Crystal, System, Theory, Remark, Bader charge of the reacting Cl atom at the transition state [e]
amorphous HfO2 with 6.7 OH per nm², "reaction O-[C4H12NSi]* + MoCl5 → O-MoCl4* + [C4H12NSi]Cl at a full inhibitor layer of bis(dimethylamino)dimethylsilane (bound by SiMe2(NMe2)2 + H* → SiC4H12N* + C2H7N; 1.7 per nm²), less one molecule per cell,, 1.19 nm² cell", r2SCAN+rVV10, one patch of a glass that a learned potential made, -0.65
Re(0001) with a terrace Cl coverage of 1.0 nm⁻², "etch step *ReCl2 + *Cl → ReCl3(g) (the Re is an adatom, and takes Cl from the terrace), cell area 1.05 nm²", r2SCAN+rVV10, -, -0.52